First-principles data

* chalcopyrite BeSiN2 (space group I-42d, #122), +1.6% strain applied along the [001] axis: MACE-MPA-0 (machine-learned potential) energy relative to the unstrained cell 2.065 meV/atom, uniaxial stress, positive in tension 4.939 GPa
* Li2AsCl (space group P-6m2, #187), at 8 GPa: DFT-r2SCAN computed band gap 0.00 eV
* cerium gadolinium oxide (Ce2GdO3) (space group P-3m1, #164): DFT-PBEsol lowest optical phonon at the zone centre (negative if imaginary) 105.5 cm⁻¹
* copper scandium gallium carbide (CuScGaC2) (space group P-4m2, #115): DFT (LDA) density of states within about 0.2 eV of the Fermi level 0.807 states/eV per atom
* Ga6AlAs6Sb (space group Cm): PET-OMat-S (machine-learned potential) volume 24.7 Å³/atom
* elpasolite Cs2LiLaCl6, in the unit cell of Cs2LiYCl6: DFT-PBE mean distance to the nearest neighbour 2.814 Å, mean distance from the La site to its 6 nearest neighbours 2.755 Å
* aluminum gallium nitride (AlGa2N3) (space group Imm2, #44), at 8 GPa: DFT-PBEsol shear modulus (Hill average) 111.3 GPa, Young's modulus (Hill average) 286.9 GPa, Poisson's ratio (Hill average) 0.288, longitudinal speed of sound in a polycrystal 8.313 km/s, transverse speed of sound in a polycrystal 4.533 km/s
* La2O2Se (space group P-3m1, #164), uniaxial ε_[0001] = +2%, ε_⊥ = 0: TPSS hole mass (harmonic mean over directions) 0.912 m_e